| Crystal | Symmetry | System | Method | Remark | Result |
|---|---|---|---|---|---|
| chain-C6 adsorbed on Ni-terminated δ-Ni2Si(100) (axes b < a < c) | - | chain-C6: a chain of bare carbon atoms | rev-vdW-DF2 | - | q_Bader(ads) -1.47 e; work-function difference between the surface with and without the adsorbate, one adsorbate per 1.05 nm² 0.30 eV; highest-frequency harmonic mode of the adsorbate 1913 1/cm |
| OH-covered a-InGaZnO₄ with 6.9 OH nm⁻² | - | reaction O-H* + O-W(NtBu)2(NMe2)* → (O)2W(NtBu)2* + HNMe2 (later ligand exchange; following O-H* + W(NtBu)2(NMe2)2 → O-W(NtBu)2(NMe2)* + HNMe2; the grafted W is bonded to one O and one OH of the surface), 1.16 nm² simulation cell | RPBE//r²SCAN+rVV10 | not checked against measurements; one patch of a glass that a learned potential made | ΔE_rxn (separated products) -0.59 eV; ΔE_rxn (adsorbed products, before desorption) 0.69 eV |
| cubic cobalt disilicide | Fm3̄m | free-standing (110) slab, 3.01 nm thick,, decomposed using atomic-sphere projections, conduction along [11̄0] at 300 K, film of 16 atomic planes | r²SCAN | - | relative surface-state contribution to the ballistic conductance (states with over 75% weight within 5 Å of the surface) 8 % |
| clean NiAl(110) surface after uptake of 8.7 Cl atoms/nm² | - | removal of one surface atom as AlCl3(g), in-plane supercell area: 0.92 nm2 | r²SCAN+rVV10 | not checked against measurements; an upper bound | energy of removal at the most favourable site found, using surface ligands where any are needed 3.13 eV |
| amorphous HfO₂ film surface with an areal OH density of 6.7/nm² | - | dimethylbis(methylcyclopentadienyl)hafnium adsorbed on a full inhibitor layer of butanethiol (bound by BuSH + OH* → C4H9S* + H2O; 3.3 per nm²), at a gas pressure of 10 Pa, in a 1.19 nm² simulation cell | transition-state theory on r²SCAN+rVV10 | not checked against measurements; one patch of a glass that a learned potential made; with estimated vibrations | log10 of the equilibrium fractional coverage of the molecular (non-dissociated) precursor state at 250 °C, ignoring its reactions -7.6 |
| α-As2Te3 | C2/m | interstitial O | DD-RSH-CAM | this charge state isn't settled | nearest-neighbour O–As distance, charge state 0 1.71 Å; nearest-neighbour O–As distance, charge state -1 1.67 Å |
| w-aluminum nitride | - | Ni_{Al}, neutral defect with 3 unpaired electrons, concentration 1 × 10²⁰ cm⁻³, T = 300 K, RTA | HSE06 (partly with r²SCAN force constants) + T-matrix and Boltzmann transport | the same calculation in r2SCAN missed its lab check; leaves out scattering by the defect's spin or reorientation | frequency at which the cumulative κ_L reaches 50% of its total 3.4 THz; phonon MFP Λ at κ_cum/κ_L = 50% 520 nm |
| hydrogenated amorphous silicon carbonitride (a-SiCN:H, 39 at.% H, Si₃₆N₂₂C₂₈H₅₄ cell) | - | reaction Si-N + H2S → Si-SH + H-N of one molecule with one Si-N bond, one reaction site selected for a low transition state, bond length 1.71 Å, 4 N on the attacked Si, 1 H and 2 Si on the leaving N, angles to that bond at N of 112° and 127° | r²SCAN+rVV10 | the glass is a bond-switching model | ΔZPE of the pre-reaction complex (vs. free molecule + bare glass) 0.06 eV |
| t-HfO₂ (space group P42/nmc) with 12.5% Ce placed in adjacent cation planes in turn, the planes perpendicular to c of the polar phase | - | unstrained Hf₂₈Ce₄O₆₄ supercell | r²SCAN+rVV10 | the tetragonal cell is distorted, and is tetragonal only on average | shortest axis of the pseudocubic unit cell 5.123 Å; intermediate pseudocubic lattice constant 5.136 Å; max(a_pc, b_pc, c_pc) 5.160 Å |
| N-decorated O vacancy near the interface of amorphous SiO₂ on amorphous InGaZnO₄ | - | z = 0.7 Å into amorphous InGaZnO₄, with z = 0 at interface 2 | HSE | one site in one model; not checked against measurements | N binding energy at fixed charge state q = +1 (free-atom reference, positive = bound) 3.96 eV; N binding energy at fixed charge state q = 0 (free-atom reference, positive = bound) 4.94 eV |
| amorphous Si₃N₄ film surface with NH₂ and NH site densities of 4.3 and 4.3 nm⁻², respectively | - | reaction N-H* + Hf(MeCp)2Me(OMe) → N-Hf(MeCp)2Me* + MeOH (Hf(MeCp)2Me(OMe) = methoxo(methyl)bis(methylcyclopentadienyl)hafnium) at a full inhibitor layer of butanal (bound by butanal → C4H8O*; 0.9 per nm²), 1.16 nm² periodic slab model | r²SCAN+rVV10 | not checked against measurements; its edge-sharing tetrahedra may be unusually reactive; one patch of a glass that a learned potential made; the slab has a lower form | apparent activation energy relative to the separated reactants 0.15 eV; activation barrier relative to the adsorbed state 1.23 eV; shift of the transition-state energy by the inhibitor, inhibited less uninhibited surface, each at its best site 0.24 eV; reaction energy to the adsorbed products, relative to the separated reactants -0.44 eV; ΔE_rxn (separated reactants → separated products) 0.12 eV |
| the reaction BCl* → B* + Cl* on Co(0001) | - | - | harmonic transition-state theory on r²SCAN+rVV10//rev-vdW-DF2 | the same calculation in rev-vdW-DF2 missed its lab check on barriers | log10(k_f/s⁻¹) at 200 °C 2.4; log10(k_f/s⁻¹) at 300 °C 4.1; log10(k_f/s⁻¹) at 400 °C 5.3; log₁₀(k_−1/s⁻¹), reverse step, per site with θ = 1 for each reacting adsorbate, T = 300 °C 6.3 |